Within r²SCAN, a (02-21)-oriented H3LiMg surface (R3c) is found to have a specific surface energy of 0.7 J/m2.
Within r²SCAN, a (331)-oriented Au7Ni surface (Fm-3m) (no spin) is found to have a specific surface energy of 1.1 J/m2.
Within r²SCAN, the (10-11) surface of NaSrP (P-62m) is found to have a specific surface energy of 0.7 J/m2.
Within r²SCAN, a (201)-oriented NaO4Ti2 surface (Pnma) is found to have a specific surface energy of 1.1 J/m2.